{"formula": "ferroelectric orthorhombic (Pca2_1) Hf0.5Zr0.5O2(001) sandwiched between TiC(110) electrodes under short-circuit conditions", "case": "8 cation planes thick, ordered alloy, rock-salt TiC strained to fit the film, single domain, polarization counted from cubic fluorite", "xc": "r2SCAN+rVV10", "remark": "not checked against measurements", "lower principal strain of the electrode to fit the film (positive if tensile) [%]": -0.8, "higher principal strain of the electrode to fit the film (positive if tensile) [%]": 1.0}
{"formula": "O_i point defect near the interface of a-HfO2 on a-In2O3", "case": "on the a-In2O3 side, 6.9 Å from interface 1, bonds: 2 O at charge +2, 4 In at charge -2", "xc": "HSE06", "remark": "one site in one model; the glass itself may hold the carrier; its depth differs with its charge; this method missed its lab check", "transition level above valence band of amorphous HfO2 (0/-2) [eV]": 2.09, "transition level below conduction band of amorphous HfO2 (0/-2) [eV]": 3.47}
{"formula": "amorphous HfSiO4", "case": "reaction Si-O + CH3OH → Si-OCH3 + H-O of one molecule with one Si-O bond, at one 1.62 Å bond picked for a low transition state, with the attacked Si bonded to 4 O, and the leaving O to 1 Si and 2 Hf at angles of 93° and 171° to the bond", "xc": "PBE0-D3(BJ) on r2SCAN+rVV10 geometries", "remark": "barely checked against measurements; a learned potential made the glass; other bonds change too; probably about 0.2 eV too low, to judge by coupled cluster on molecules; the search is unsure in glasses with a metal; the highest of 2 saddles; the attacked bond doesn't fully break; a higher saddle may lie on the way", "transition-state energy (relative to the free gas and the empty glass) [eV]": 0.64}
{"formula": "hexagonal Ru", "sg": "P63/mmc, hexagonal", "case": "C-F pair (interstitial C and F off-centre on a vacant Ru site), 96-site supercell, C–F distance 4.79 Å, no shared host neighbors, C coordinated by 6 Ru and F by 3 Ru", "xc": "PBEsol on rescaled r2SCAN geometries", "remark": "not checked against measurements; may include binding to the vacancy beside F; the interaction reaches far, so further shells and periodic images may matter", "binding energy (positive if they attract) [eV]": 0.169}
{"formula": "amorphous multicomponent oxide with In, Ga and Zn cations in a mole ratio of 1:3:2", "case": "O atom (bonded to 2 Ga and 2 Zn; 2.67 Å from the defect) at interstitial H (charge -1; as H on metal; nearest metals In at 1.9 Å, Ga at 1.9 Å, Zn at 2.0 Å, Ga at 3.1 Å and Ga at 3.3 Å)", "xc": "r2SCAN", "remark": "such values missed their lab check; a learned potential made the glass; usually not the lowest form at this charge", "quadrupole coupling C_Q of ¹⁷O [MHz]": -2.47, "field-gradient asymmetry η": 0.36}
{"formula": "gas-phase abstraction pathway from ReF6 + CH3 to ReF5 + CH3F", "xc": "transition-state theory with Eckart tunneling on PBE0-D3(BJ)//ωB97X-D3(BJ)", "remark": "not checked against measurements; strong spin-orbit coupling is left out", "log10 of the rate constant in cm³ molecule⁻¹ s⁻¹ (100 °C, high-pressure limit)": -11.3, "log10 of the rate constant in cm³ molecule⁻¹ s⁻¹ (200 °C, high-pressure limit)": -11.4, "log10 of the rate constant in cm³ molecule⁻¹ s⁻¹ (300 °C, high-pressure limit)": -11.5, "log10 of the rate constant in cm³ molecule⁻¹ s⁻¹ (400 °C, high-pressure limit)": -11.5}
{"formula": "orthorhombic LuCu2", "sg": "Imma, orthorhombic", "xc": "TASK", "remark": "not checked against measurements", "Fermi surface area summed over both spins [Å⁻²]": 27.3, "mean Fermi velocity [×10⁵ m/s]": 6.40, "density of states at the Fermi level [states/(eV atom)]": 0.497}
{"formula": "F-terminated bixbyite Y2O3(111) (3.1 F nm⁻²)", "case": "reaction Y* + 3 F* + 2 CO(g) → Y vacancy + YF3(CO)2(g) at a top Y atom (originally bonded to 3 O and 3 F), periodic surface cell, 1.94 nm² in area", "xc": "r2SCAN+rVV10", "remark": "not checked against measurements", "overall reaction energy per atom removed [eV]": 7.73}
{"formula": "the reaction AlH(CH3)2* → AlH(CH3)* + CH3* on Al-terminated θ-CuAl2(001) precovered with 2.2 dmap per nm²", "case": "1.83 nm² cell, dmap: 1-dimethylamino-2-propoxide", "xc": "harmonic transition-state theory on r2SCAN+rVV10//rev-vdW-DF2", "remark": "the same calculation in rev-vdW-DF2 missed its lab check on clean surfaces' barriers; the surface itself rearranges; the layer rearranges into a higher form than its reference, and a lower one may exist", "log10 of the backward rate constant in s⁻¹ (300 °C, per site at unit coverages)": 4.9, "log10 of the reaction probability per collision from the gas (300 °C, if the layer doesn't block it)": -0.2}
{"formula": "wurtzite ZnO", "sg": "P63mc", "case": "In on Zn's site next to a vacancy of O, net spin 0 μB at charge +3 and 1 μB at charge +2, in a metastable form at charge +3", "xc": "r2SCAN", "remark": "one charge is never the lowest (negative U); the pair isn't bound at some charges; one charge would lose its carrier to a band; such barriers missed their lab check, and real ones can be far lower", "Marcus capture barrier (electron capture at charge +3) [eV]": 0.19, "classical capture barrier from the configuration-coordinate curves (hole capture at charge +2) [eV]": 0.52, "Marcus capture barrier (hole capture at charge +2) [eV]": 0.49}
{"formula": "a free-standing (-111) film of 6 cation layers cut from monoclinic (P21/c) ZrO2", "case": "with 2 H2O taken up on each face, doped with 1 Sr for Zr and 1 O vacancy per 44 Å² cell, dopants in the second cation layer", "xc": "r2SCAN+rVV10", "remark": "not checked against measurements", "solution energy (taking up rock-salt SrO and giving off monoclinic ZrO2) [eV per Sr]": 1.303}
{"formula": "(101) surface of α-cristobalite SiO2 with 4.9 Q³ silanols/nm²", "case": "band of the bend of OH bonded to Si (the higher in wavenumber of 2 such; one mode per cell) at the reacting site before the step Hf-O-H* + ZnEt2 → Hf-O-ZnEt* + C2H6 (earlier: HfCl4 binds at O-H and loses Cl as HCl, then H2O replaces the grafted group's Cl with OH, releasing HCl (three times)), computational cell 1.6 nm² in area", "xc": "r2SCAN+rVV10", "remark": "such values missed their lab check in r2SCAN+rVV10", "harmonic wavenumber [cm-1]": 1087, "harmonic wavenumber with D in place of H [cm-1]": 809}